Simulation summary

compound; space group; theory; result
trigonal VTi4Ge3; P-31m; DFT-r2SCAN; "site magnetic moment (max.) 0.66 μ_B; volume magnetization μ_0M 0.05 T; magnitude of the spin polarization at the Fermi level 0.00 %; lowest energy among non-FM spin configurations, referenced to FM 6 meV per magnetic atom"
monoclinic Mn2CuO5; C2/c; r2SCAN+U; "site magnetic moment (max.) 2.57 μ_B; volume magnetization μ_0M 0.75 T; lowest energy among non-FM spin configurations, referenced to FM -52 meV per magnetic atom"